Simulation summary

Within HSE06, the (11-20) surface of Mg3Y4Bi (R-3m) (5.3 Å film) (remark: doubtful: it includes the strain energy of another functional's geometry) is found to have a surface energy of 0.86 J/m².